First-principles data

Q: What does r²SCAN give for Al3Mo2Zr3B (P6_3/mcm)?
A: The density is 6.16 g/cm³, the cohesive energy is 5.53 eV/atom and the states at Fermi level is 0.553 per eV per atom.

Task: estimate the r2SCAN+rVV10 result for Na2SiS3 (Cmc2_1).
Answer: density 2.01 g/cm³, energy above competing phases 38 meV/atom and cohesive energy 3.87 eV/atom

Task: estimate the r²SCAN result for ZnGe4AsF (Pmma).
Answer: density 5.12 g/cm³, cohesive energy 3.55 eV/atom and states at Fermi level 0.001 per eV per atom

Q: What does r²SCAN give for Pt2Si (I4/mmm)?
A: The density is 14.99 g/cm³, the cohesive energy is 6.11 eV/atom and the states at Fermi level is 0.23 per eV per atom.
Measurements on it find a density of 15.196 g/cm³ (α, ZrH2 type, at 34 at.% Si, X-ray density).

Q: What does r²SCAN give for BeMg2F6 (P-31m)?
A: The density is 3.40 g/cm³, the energy above competing phases is 211 meV/atom and the cohesive energy is 4.90 eV/atom.

Task: estimate the r²SCAN result for Cu3CaBa (R-3m).
Answer: density 4.81 g/cm³, cohesive energy 3.20 eV/atom and states at Fermi level 0.63 per eV per atom

Task: estimate the r2SCAN+U result for β-MnNaO2.
Answer: density 4.23 g/cm³ and energy above competing phases -73 meV/atom
Experiment gives it a density of 4.2 g/cm³ (β).

Q: What does PBE give for NbCuGa2 (P4/mmm)?
A: The density is 8.16 g/cm³, the energy above competing phases is -25 meV/atom, the cohesive energy is 4.22 eV/atom and the states at Fermi level is 0.23 per eV per atom.

Q: What does r²SCAN give for LaErAl4 (F-43m)?
A: The density is 5.44 g/cm³, the energy above competing phases is 38 meV/atom and the states at Fermi level is 0.83 per eV per atom.

Q: What does r²SCAN give for BaNaSb (P4/nmm)?
A: The density is 4.39 g/cm³, the energy above competing phases is 21 meV/atom and the cohesive energy is 2.94 eV/atom.

Task: estimate the r²SCAN result for CaP2SO9 (P21).
Answer: density 2.69 g/cm³, energy above competing phases 40 meV/atom and cohesive energy 5.10 eV/atom

Task: estimate the r2SCAN+rVV10 result for Pd3HgH (Pm-3m).
Answer: density 13.14 g/cm³, energy above competing phases -45 meV/atom, cohesive energy 3.50 eV/atom and states at Fermi level 0.60 per eV per atom